Simulation summary

At the PBE level, rock-salt NpAs shows an E_form of -0.70 eV per atom.

At the r2SCAN+U level, LiCo2O4 (P2/m) shows a calculated E_g (direct) of 1.43 eV.